Calculated properties

At the r2SCAN+U level, MnNbO4 in Cc (remark: the magnetic order is undecided) shows a maximum local moment m_max of 3.39 Bohr magnetons, a saturation magnetic polarisation J_s of 0.69 T and a min(E_non-FM) − E_FM of 0.1 meV per magnetic atom.
At the DFT (r2SCAN) level, BaMnSbSe4 in P4/nbm shows a maximum local moment m_max of 4.19 Bohr magnetons and a min(E_non-FM) − E_FM of -40.4 meV per magnetic atom.
At the DFT (r2SCAN) level, LuFeAl2 in Cmcm shows a maximum local moment m_max of 2.29 Bohr magnetons, a saturation magnetic polarisation J_s of 0.35 T, an abs(P(E_F)) of 41 % and a min(E_non-FM) − E_FM of 10 meV per magnetic atom.
At the DFT (r2SCAN) level, HfTiPd6 in Fm-3m (remark: the magnetic order is undecided) shows a maximum local moment m_max of 0.32 Bohr magnetons, a saturation magnetic polarisation J_s of 0.03 T, an abs(P(E_F)) of 84 % and a min(E_non-FM) − E_FM of 5 meV per magnetic atom.